Simulation summary

Compound & Symmetry & Case & Theory & Remark & Result \\
\hline
Sr6YRh(BO3)6 & R-3, No. 148 & Rh vacancy defect (v_{Rh}), defect formation energy minimized over growth conditions & r2SCAN with HSE06 band edges & further charges may be stable & formation energy with Fermi level at valence band top (charge +1) 4.70 eV; formation energy with Fermi level at valence band top (charge -1) 6.22 eV; formation energy with Fermi level at valence band top (charge -2) 6.30 eV; formation energy with Fermi level at valence band top (charge -3) 7.73 eV \\
Ir3Si5 & P21/c, No. 14 & P-on-Si substitution (P_{Si}), Wyckoff position 4e (0.45, 0.22, 0.31), at the chemical potential limit most favorable to the defect & r2SCAN with HSE06 band edges & - & formation energy with Fermi level at valence band top (charge +1) 0.17 eV \\
tritin tetraoxide & P21/c, No. 14 & O vacancy defect (v_{O}), Wyckoff position 4e (0.23, 0.68, 0.5), at the chemical potential limit most favorable to the defect & r2SCAN+rVV10 with HSE06 band edges & further charges may be stable & formation energy with Fermi level at valence band top (charge +2) -0.10 eV; formation energy with Fermi level at valence band top (charge +1) 0.65 eV; formation energy with Fermi level at valence band top (charge 0) 1.49 eV; formation energy with Fermi level at valence band top (charge -1) 3.63 eV; formation energy with Fermi level at valence band top (charge -2) 6.25 eV \\
O1-NiO2 & P-3m1 & Ni vacancy, in equilibrium with the phases into which the crystal would decompose & r2SCAN+rVV10 with HSE06 band edges & further charges may be stable & formation energy with Fermi level at valence band top (charge +1) 3.28 eV; formation energy with Fermi level at valence band top (charge 0) 4.65 eV; formation energy with Fermi level at valence band top (charge -1) 6.37 eV; formation energy with Fermi level at valence band top (charge -2) 8.55 eV \\
Sr2SnS4 & Ama2 & F on S's site, site 4b at 0.25 0.07 0.81, in the growth that favours it most & r2SCAN+rVV10 with HSE06 band edges & - & formation energy with Fermi level at valence band top (charge +1) -0.78 eV; formation energy with Fermi level at valence band top (charge 0) 1.61 eV; formation energy with Fermi level at valence band top (charge -1) 3.60 eV \\
CuAl3P2Se2 & P-4m2, No. 115 & Al vacancy defect (v_{Al}), Wyckoff 2f, x = 0.5, y = 0.5, z = 0.26, most favourable chemical potentials for this defect & r2SCAN with HSE06 band edges & further charges may be stable & formation energy with Fermi level at valence band top (charge -2) 4.91 eV; formation energy with Fermi level at valence band top (charge -3) 6.04 eV \\
CdZnS2 & Pna21, No. 33 & F-on-S substitution (F_{S}), 4a site (0.07, 0.61, 0.64), most favorable growth conditions for the defect & r2SCAN with HSE06 band edges & - & formation energy with Fermi level at valence band top (charge +1) -0.74 eV; formation energy with Fermi level at valence band top (charge -1) 3.60 eV \\
kotoite-type trimagnesium diborate & - & O vacancy defect (v_{O}), lattice site 8h, frac. coords 0.2 0.7 0.36, in the growth limit where the defect forms most readily & r2SCAN with HSE06 band edges & - & formation energy with Fermi level at valence band top (charge +2) -5.14 eV; formation energy with Fermi level at valence band top (charge +1) -1.19 eV; formation energy with Fermi level at valence band top (charge 0) 2.41 eV; formation energy with Fermi level at valence band top (charge -1) 8.65 eV; formation energy with Fermi level at valence band top (charge -2) 15.10 eV \\
Cu2HgGeSe2S2 & C2, No. 5 & Cu vacancy defect (v_{Cu}), defect formation energy minimized over growth conditions & r2SCAN with HSE06 band edges & - & formation energy with Fermi level at valence band top (charge 0) 0.81 eV; formation energy with Fermi level at valence band top (charge -1) 0.83 eV \\
CaYCuTeSe2 & Cmcm, No. 63 & Mg-on-Y substitution (Mg_{Y}), defect formation energy minimized over growth conditions & r2SCAN+rVV10 with HSE06 band edges & - & formation energy with Fermi level at valence band top (charge 0) 1.16 eV; formation energy with Fermi level at valence band top (charge -1) 1.19 eV \\
Ge2TeSe & R3m, No. 160 & As-on-Ge substitution (As_{Ge}), 3a site (0, 0, 0.17), most favorable growth conditions for the defect & r2SCAN+rVV10 with HSE06 band edges & - & formation energy with Fermi level at valence band top (charge +1) 0.67 eV; formation energy with Fermi level at valence band top (charge 0) 0.36 eV; formation energy with Fermi level at valence band top (charge -1) 0.37 eV \\
ZnAl2Te4 & I-4 & Te vacancy, in the growth that favours it most & r2SCAN+rVV10 with HSE06 band edges & further charges may be stable & formation energy with Fermi level at valence band top (charge +2) 0.82 eV; formation energy with Fermi level at valence band top (charge +1) 2.15 eV; formation energy with Fermi level at valence band top (charge 0) 1.95 eV; formation energy with Fermi level at valence band top (charge -1) 3.68 eV; formation energy with Fermi level at valence band top (charge -2) 5.27 eV \\
Sr4CaO5 & I4/m, No. 87 & O vacancy defect (v_{O}), Wyckoff position 2b at (0, 0, 0.5), most favourable chemical potential limit for the defect & r2SCAN with HSE06 band edges & further charges may be stable & formation energy with Fermi level at valence band top (charge +2) -5.50 eV; formation energy with Fermi level at valence band top (charge +1) -3.06 eV; formation energy with Fermi level at valence band top (charge 0) 0.95 eV \\
double perovskite Sr2InTaO6 & - & F-on-O substitution (F_{O}), Wyckoff position 4e (0.19, 0.02, 0.26), at the chemical potential limit most favorable to the defect & r2SCAN with HSE06 band edges & further charges may be stable & formation energy with Fermi level at valence band top (charge +1) -2.58 eV; formation energy with Fermi level at valence band top (charge 0) 2.31 eV; formation energy with Fermi level at valence band top (charge -1) 7.38 eV \\
RTP (RTP) & - & Cl-on-O substitution (Cl_{O}), 4a site (0.22, 0.55, 0.68), most favorable growth conditions for the defect & r2SCAN with HSE06 band edges & - & formation energy with Fermi level at valence band top (charge +1) -2.50 eV; formation energy with Fermi level at valence band top (charge 0) 1.37 eV; formation energy with Fermi level at valence band top (charge -1) 6.94 eV \\
yttrium oxytungstate & P212121, No. 19 & C-on-O substitution (C_{O}), 4a site (0.18, 0.64, 0.82), most favorable growth conditions for the defect & r2SCAN with HSE06 band edges & further charges may be stable & formation energy with Fermi level at valence band top (charge -2) 11.06 eV \\
MgAs4 & P41212, No. 92 & P-on-As substitution (P_{As}), Wyckoff position 8b at (0.02, 0.9, 0.13), most favourable chemical potential limit for the defect & r2SCAN with HSE06 band edges & - & formation energy with Fermi level at valence band top (charge 0) 0.12 eV \\
GaAl3N4 & Cm, No. 8 & N on the Al site (N_{Al}), 2a site (0.5, 0, 0.5), most favorable growth conditions for the defect & r2SCAN with HSE06 band edges & further charges may be stable & formation energy with Fermi level at valence band top (charge -4) 24.57 eV \\
Bi2Pt2O7 & Fd-3m & interstitial H, in equilibrium with the phases into which the crystal would decompose & r2SCAN with HSE06 band edges & - & formation energy with Fermi level at valence band top (charge +1) 0.32 eV; formation energy with Fermi level at valence band top (charge 0) 1.92 eV; formation energy with Fermi level at valence band top (charge -1) 4.13 eV \\
AgZnInSe3 & Cm, No. 8 & interstitial H atom (H_{i}), defect formation energy minimized over growth conditions & r2SCAN+rVV10 with HSE06 band edges & - & formation energy with Fermi level at valence band top (charge +1) 0.81 eV; formation energy with Fermi level at valence band top (charge 0) 1.75 eV; formation energy with Fermi level at valence band top (charge -1) 2.75 eV \\
TlLaGeSe4 & Pbca, No. 61 & N-on-Se substitution (N_{Se}), Wyckoff position 8c at (0.09, 0.66, 0.7), growth conditions giving the defect its lowest formation energy & r2SCAN+rVV10 with HSE06 band edges & - & formation energy with Fermi level at valence band top (charge +1) 2.75 eV; formation energy with Fermi level at valence band top (charge 0) 2.90 eV; formation energy with Fermi level at valence band top (charge -1) 3.12 eV \\
Cs2Ac2ZrSe6 & C2/m, No. 12 & N-on-Se substitution (N_{Se}), most favourable growth environment for this defect, position 4i, (x, y, z) = (0.23, 0, 0.31) & r2SCAN+rVV10 with HSE06 band edges & - & formation energy with Fermi level at valence band top (charge +2) 1.96 eV; formation energy with Fermi level at valence band top (charge +1) 2.27 eV; formation energy with Fermi level at valence band top (charge 0) 2.73 eV; formation energy with Fermi level at valence band top (charge -1) 3.47 eV \\
Tb7RhI12 & R-3, No. 148 & interstitial H atom (H_{i}), defect formation energy minimized over growth conditions & r2SCAN+rVV10 with HSE06 band edges & further charges may be stable & formation energy with Fermi level at valence band top (charge +1) 0.30 eV \\
Cu2HgO4 & I41/a & In on Hg's site, in equilibrium with the phases into which the crystal would decompose & r2SCAN with HSE06 band edges & further charges may be stable & formation energy with Fermi level at valence band top (charge +1) -1.34 eV \\